Crystal & Symmetry & System & Functional & Result \\
\hline
PtNiGeSi & Pmn21, #31 & +1.6% uniaxial strain along [001], other dimensions held & DFT (PBE) & DOS within ~0.2 eV of EF 0.282 states/eV per atom \\
IrPtO4 & Cmmm, #65 & -1% uniaxial strain along [100] & DFT (PBE) & DOS within ~0.2 eV of EF 0.692 states/eV per atom; E_strained − E_unstrained 1.418 meV per atom; applied uniaxial stress (σ > 0 for tension) -3.883 GPa \\
Ba2Co2OS2F2 & I4/mmm, #139 & - & DFT (PBE) & DOS within ~0.2 eV of EF 0.457 states/eV per atom; spin polarization P close to the Fermi level -37.29 %; highest spin moment of any atom 2.260 Bohr magnetons \\
NiCuIn & P3m1, #156 & - & DFT (LDA) & DOS within ~0.2 eV of EF 0.449 states/eV per atom \\